Computed values

Within HSE06, BaAg2ZrBr8 (barium silver zirconium bromide) in P-1 is found to have a calculated band gap of 2.7 eV.

La2Pd6BSb in R-3m was studied in r2SCAN, where its calculated band gap equals 0.0 eV.

Within r2SCAN, ScMn2Al5 in I4/mmm is found to have a calculated band gap of 0.0 eV.

Within HSE06, K6InTe4Cl in P63mc is found to have a calculated band gap of 2.9 eV.

Mn4Au2CN in P-3m1 was studied in r2SCAN, where its calculated band gap equals 0.0 eV.

Na4Se3S in P3m1 was studied in HSE06, where its calculated band gap equals 1.6 eV.

Within HSE06, BaSrCa2Sb2O in I4mm is found to have a calculated band gap of 1.2 eV.

Within GW (G0W0 from r2SCAN), rock-salt PbTe is found to have a calculated band gap of 1.2 eV. As measured, it has a band gap of 0.31 eV (rock salt, 300 K).

the Ca-In-Ga-Sn compound CaIn2GaSn in Cmcm was studied in r2SCAN, where its calculated band gap equals 0.0 eV.

Within r2SCAN, the La-Mg-Cu compound LaMgCu2 in Pmmn is found to have a calculated band gap of 0.0 eV.

Zn3(BO3)2 in C2/c was studied in HSE06, where its calculated band gap equals 4.8 eV.

Mg4ZnO4(OH)2 in P-3m1 was studied in HSE06, where its calculated band gap equals 5.2 eV.

KLa2TaO6 (potassium lanthanum tantalum oxide) in C2/m was studied in HSE06, where its calculated band gap equals 5.3 eV.

Within HSE06, EuYbI4 in P2/m is found to have a calculated band gap of 2.8 eV.

Within HSE06, Ba2La2NiTe2O12 in R-3 is found to have a calculated band gap of 4.6 eV.

Within HSE06, PdAu3In in Cmcm is found to have a calculated band gap of 0.0 eV.

Within HSE06, YScS2 (yttrium scandium sulfide) in R3m is found to have a calculated band gap of 0.0 eV.

Within HSE06, CaZr2F11 in Ibam is found to have a calculated band gap of 0.0 eV.

Within HSE06, 1T-HfTe2 in P-3m1 is found to have a calculated band gap of 0.0 eV.

Within HSE06, MnTiO3 (manganese titanium oxide) in Cmcm is found to have a calculated band gap of 3.1 eV.

Within r2SCAN, the Mg-Pd-Ag-Au compound Mg4PdAg2Au in R-3m is found to have a calculated band gap of 0.0 eV.

Within HSE06, NaSrFeF6 (sodium strontium iron fluoride) in P212121 is found to have a calculated band gap of 5.3 eV.

BaPbCd2F8 (barium lead cadmium fluoride) in I-4m2 was studied in HSE06, where its calculated band gap equals 5.3 eV.

Within r2SCAN, Sc3Pd2In3 in P-62m is found to have a calculated band gap of 0.0 eV.